DFT results

When a nitrogen interstitial (N<sub>i</sub>) in gallium(III) nitride (charge +2, spin 1/2, about C1 symmetry, nucleus: Ga with 4 N at 1.92 to 1.95 Å, 5.38 Å from the atom with the most spin) is calculated with r2SCAN on HSE06 geometries (remark: the isotropic part lacks core polarization; in a test radical the isotropic part was over 25% off the all-electron value), the isotropic hyperfine parameter a(⁶⁹Ga) is 10.9 MHz and the ⁶⁹Ga anisotropic hyperfine parameter b (A∥ = a + 2b) is 1.44 MHz.